First-principles data

When hexagonal AuPbO2 in P63/mmc (+1.6% uniaxial deformation along [0001]) is calculated with PBEsol+SOC, the DOS within ~0.2 eV of EF is 0.369 states/eV per atom.
We ran PBEsol+SOC on tetragonal GaGe in I-4m2 and found that its DOS within ~0.2 eV of EF is 0.444 states/eV per atom.
When purple plague (AuAl2) in Fm-3m is calculated with GGA-PBEsol, the DOS within ~0.2 eV of EF is 0.302 states/eV per atom, the average vF is 10.95 10⁵ m/s, the Hill-averaged shear modulus GH is 41.51 GPa, the isotropic Young's modulus in the Voigt–Reuss–Hill (VRH) scheme is 111.2 GPa, the elastic modulus C11 is 154.1 GPa and the elastic modulus C12 is 95.63 GPa.
When monoclinic Pt5RuGe2Si in Pm ((100) biaxial strain, ε = -1%) is calculated with r2SCAN meta-GGA, the DOS within ~0.2 eV of EF is 0.521 states/eV per atom.